Calculated properties

crystal  symmetry  functional  calculated energy gap between occupied and unoccupied states [eV]
hafnium cobalt silicide (Hf₂Co₁₂Si₇)  P-6  PBEsol  0.000